| crystal | space group | system | experimental value | functional | remark | result |
|---|---|---|---|---|---|---|
| triclinic PoS | P1 | neutral O at an interstitial site, 24-atom cell | - | HSE | - | computed maximum gap around the Fermi energy 0.909 eV; computed HOMO-LUMO energy gap ΔEHL 0.909 eV |
| hexagonal NaBa3Ru2O9 | P6_3/mmc | Ir atom occupying a Ru lattice site, 1 in 4 | - | HSE | not the ground state; doubtful | computed maximum gap around the Fermi energy 0.829 eV; computed HOMO-LUMO energy gap ΔEHL 0.627 eV; total spin magnetic moment of the cell 5 Bohr magnetons; highest spin magnetic moment among all atomic sites 1.964 Bohr magnetons |
| monoclinic TiAl2Br8 | C2/c | - | - | r2SCAN+D3(BJ) | - | computed maximum gap around the Fermi energy 2.386 eV; computed HOMO-LUMO energy gap ΔEHL 1.061 eV |
| CrVO4-type AlPO4 | - | neutral missing P atom, 48-atom cell | undoped AlPO4 (phase not stated): optical gap = 8.1 eV | r²SCAN | - | computed maximum gap around the Fermi energy 3.798 eV; computed HOMO-LUMO energy gap ΔEHL 1.269 eV |
| SiSn | Cm | Al substituting for Sn (site 5 of 5), 1 in 15 | - | vdW-DF-C09 | - | computed maximum gap around the Fermi energy 0.360 eV; computed HOMO-LUMO energy gap ΔEHL 0.000 eV |
| monoclinic ordered Hf0.75Zr0.25O2 | Pm | neutral Zr-on-Hf antisite (site 3 of 3), 48-atom cell | - | DD-PBE0 | - | computed maximum gap around the Fermi energy 4.919 eV; computed HOMO-LUMO energy gap ΔEHL 4.919 eV |
| orthorhombic Cs2AgAs | Cmcm | - | - | RS-DDH | - | computed maximum gap around the Fermi energy 1.881 eV; computed HOMO-LUMO energy gap ΔEHL 1.881 eV |
| SbAsTe3 | C2/m | Pb substituting for Sb, 1 in 6 | - | HSE06+D3(BJ) | - | computed maximum gap around the Fermi energy 0.477 eV; computed HOMO-LUMO energy gap ΔEHL 0.000 eV |
| triclinic Tl2Pb2Se3 | P-1 | - | - | r²SCAN | - | computed maximum gap around the Fermi energy 0.462 eV; computed HOMO-LUMO energy gap ΔEHL 0.462 eV |
| rhombohedral KBiSSe | R3m | - | - | HSE | - | computed maximum gap around the Fermi energy 1.914 eV; computed HOMO-LUMO energy gap ΔEHL 1.914 eV |
| trigonal SrCa2O3 | P-3m1 | S atom occupying an O lattice site (next to 3 Ca and 3 Sr), 1 in 12 | - | DD-PBE0 | - | computed maximum gap around the Fermi energy 5.337 eV; computed HOMO-LUMO energy gap ΔEHL 5.337 eV |
| monoclinic ordered Cd0.5Zn0.5Te | C2 | Sb atom occupying a Te lattice site (next to 2 Cd and 2 Zn), 5.56% Sb | - | HSE | - | computed maximum gap around the Fermi energy 1.397 eV; computed HOMO-LUMO energy gap ΔEHL 0.000 eV |